DFT results

With DFT-r2SCAN, we obtain for Mg₃Zn₁₁ [Immm] an atomic volume of 15.8 Å³ per atom.
Calculations on Ba₂₄Mn₇SiO₄₀ [I4̄m2] with DFT-HSE06 yield an atomic volume of 17.2 Å³ per atom.
Calculations on Ag₂InBS₄ [I4̄] with r2SCAN+rVV10 yield an atomic volume of 19.9 Å³ per atom.
Calculations on Nb2MoB2 [P4/mbm] with DFT-r2SCAN yield an atomic volume of 12.2 Å³ per atom.